DFT results

Calculations on Rb$_2$PbUS$_4$ (P2/m) with r2SCAN+rVV10 yield a hole mass (along b) of 0.88 m_e.